DFT results

monoclinic MoBr4 (molybdenum tetrabromide) in C2/m was studied in DFT (r2SCAN), where its max. atomic spin moment m_s equals 0.827 μB.

AuAlTeSe in P4mm (at 8 GPa) was studied in rVV10, where its DOS near E_F (about ±0.2 eV) equals 0.230 states/eV per atom.

triclinic CsBH2F2 in P1 was studied in hybrid DFT (HSE06), where its energy relative to the Imm2 ordering equals -21.26 meV per atom.

Li5AsO5 in C2/m was studied in HSE06+BSE, where its binding energy of the first direct exciton equals 1.293 eV and its index of refraction at 589 nm (excitons included) equals 1.873.

Within PBEsol+D3, tetragonal potassium aluminum telluride KAlTe2 in P42/m (remark: doubtful: it includes the strain energy of another functional's geometry) is found to have a formation energy from the elements of -0.65 eV per atom.

Within MACE-MPA-0 (machine-learned potential), trigonal V2ZrSiC4 in P3m1 is found to have a volume per atom of 12.2 Å3/atom.

Within SevenNet-0 (machine-learned potential), trigonal In2Se (indium(I) selenide) in P-3m1 is found to have a volume per atom of 28.2 Å3/atom.

Within hybrid DFT (HSE06), Ti3Rh6Fe2Ir in C2/m (remark: doubtful: the cell isn't fully relaxed) is found to have a formation energy from the elements of -0.76 eV per atom.

Within rVV10, C6H16Cu2N2O12 in P-1 (remark: without LO-TO splitting) is found to have a highest optical phonon frequency at Γ of 3411 cm^-1.

α′-FeCo (+4.5% biaxial strain in the (110) plane, other dimensions held) was studied in DFT (PBEsol), where its magnetic moment equals 2.28 μ_B/atom. In the lab, unstrained FeCo (ordered CsCl type, Pm-3m) shows a saturation moment per atom of 2.5 μB (298 K, atomically ordered, approximate value).

Within rev-vdW-DF2, trigonal Hf5Se9Te in P3m1 (-2% biaxial strain in the (0001) plane) is found to have a DOS near E_F (about ±0.4 eV) of 0.173 states/eV per atom, a strain energy of 8.209 meV per atom and a ⟨σ_∥⟩ (tension positive) of -2.716 GPa.

orthorhombic zirconium titanium aluminum antimonide ZrTi5AlSb2 in Amm2 was studied in r²SCAN-L, where its DOS near E_F (about ±0.2 eV) equals 0.474 states/eV per atom.

Within SOGGA, orthorhombic Ir-Co-Ni compound IrCo3Ni in Imm2 is found to have a magnetic moment of 0.00 μ_B/atom.

Within rev-vdW-DF2, monoclinic calcium tin chloride CaSnCl4 in C2/m (+1.2% biaxial strain in the (100) plane) is found to have a volume per atom of 28.8 Å3/atom.

orthorhombic HfLaNO2 in Imma (at 2.5 GPa) was studied in DFT (PBEsol) (remark: doubtful), where its conduction-band effective mass equals 0.72 m₀.

Within DFT (r2SCAN), rocksalt lithium hydride is found to have a calculated min. direct gap of 3.636 eV.

Rb2NaCoH6 in P-3m1 (+3.6% shear strain between [0001] and [1-100]) was studied in hybrid DFT (HSE06), where its calculated bandgap equals 4.18 eV.

Within MACE-MPA-0+D3(BJ) (machine-learned potential), rhombohedral COS (carbonyl sulfide) in R3m is found to have a VRH shear modulus G of 2.93 GPa, a polycrystalline Young's modulus (Hill) of 7.84 GPa, an elastic stiffness constant C11 of 11.21 GPa, an elastic stiffness constant C12 of 6.55 GPa, an elastic stiffness constant C13 of 2.28 GPa and an elastic stiffness constant C33 of 29.86 GPa.

Within DFT (r2SCAN), cubic titanium telluride Ti3Te in Pm-3n (+1% uniaxial strain along [001]) is found to have a volume per atom of 17.5 Å3/atom.

Within MS-B86bl, tetragonal W-Pd-Pt compound WPd2Pt in I4/mmm (+4.5% biaxial strain in the (001) plane) is found to have a DOS near E_F (about ±0.2 eV) of 0.751 states/eV per atom and an average v_F of 3.744 10⁵ m/s.

tetragonal iron nickel boride Fe2NiB2 in P4/mbm was studied in hybrid DFT (HSE06), where its magnetic moment equals 1.12 μ_B/atom.

trigonal ZrNb2SeTe5 in P3m1 (+2.4% biaxial strain in the (0001) plane, other dimensions held) was studied in vdW-DF-cx, where its calculated bandgap equals 0.00 eV.

SrRuS3 in Pnma was studied in MACE-MPA-0 (machine-learned potential), where its formation energy from the elements equals -0.82 eV per atom.

Within PBEsol+DMFT, Cu3Pt2Ni in P3m1 is found to have a largest lasting magnetic moment of any d shell in the paramagnetic regime of 0.521 μB, a largest instantaneous d-shell magnetic moment of 1.067 μB and a quasiparticle mass renormalization of 2.033.

A sheet of VOCl (+4.8% biaxial strain in its plane) was studied in DFT (PBEsol), where its magnetic moment equals 0.67 μ_B/atom.

orthorhombic magnesium zinc sulfide Mg2Zn3S5 in Imm2 (+0.5% uniaxial strain along [010]) was studied in hybrid DFT (HSE06), where its volume per atom equals 21.0 Å3/atom.

Within MACE-MPA-0 (machine-learned potential), cubic thallium nickel fluoride TlNiF3 in Pm-3m (on the lattice of TlPdF3) is found to have a longitudinal sound velocity v_l (polycrystalline) of 3.003 km s⁻¹, a polycrystalline transverse sound velocity of 1.751 km s⁻¹ and a θ_D from the mean sound velocity of 227.5 K.

tetragonal strontium scandium oxide Sr2Sc2O5 in P4/mmm (-2.25% biaxial strain in the (100) plane) was studied in DFT-LDA, where its volume per atom equals 13.5 Å3/atom.

GaSb in Pa-3 (-1.6% biaxial strain in the (111) plane) was studied in MS1, where its DOS near E_F (about ±0.4 eV) equals 0.182 states/eV per atom.

Within hybrid DFT (HSE06), triclinic Ru2As2TeSe in P-1 is found to have a calculated min. direct gap of 1.644 eV.

IrCu3Al6 in P3m1 was studied in PET-OMat-S (machine-learned potential) (remark: without LO-TO splitting), where its highest optical phonon frequency at Γ equals 375 cm^-1.

Within DFT-LDA, tetragonal mercury lead selenide HgPbSe2 in P-4m2 is found to have a formation energy from the elements of -0.22 eV per atom.